DFT results

r2SCAN+rVV10 predicts that Hf₀.₂₅Zr₀.₇₅O₂:La (Pca2₁, 6.25% cation-site substitution, 1.56% of O sites vacant for charge balance) (stress-free, one quasi-random Zr23Hf7La2O63 cell, single domain, axis 1 the long one and 3 along the polarization as counted from fluorite) has a clamped-ion piezoelectric constant e33 of 0.60 C/m², an internal-strain part of the piezoelectric constant e33 of -2.22 C/m² and a clamped-ion elastic constant C33 of 413 GPa.
r2SCAN+rVV10 predicts that Sc,V-codoped polar orthorhombic HfO₂ (Pca2₁) with 3.12% Sc and 3.12% V on the cation sites (stress-free, one quasi-random Hf30ScVO64 cell, single domain, axis 1 the long one and 3 along the polarization as counted from fluorite) has a clamped-ion piezoelectric constant e33 of 0.62 C/m², an internal-strain part of the piezoelectric constant e33 of -2.18 C/m² and a clamped-ion elastic constant C33 of 454 GPa.